DFT results

compound, space group, functional, result
Ca1 Ga4 Nb2, I4/mmm, r2SCAN, Ca 3d partial density of states at the Fermi level per eV per Ca atom 0.46; Nb 4d partial density of states at the Fermi level per eV per Nb atom 1.32; Ga 4s partial density of states at the Fermi level per eV per Ga atom 0.030; Ga 4p partial density of states at the Fermi level per eV per Ga atom 0.23
TiNi2Pd3, Cmmm, r2SCAN, magnetic moment per atom 0.15 μ_B/atom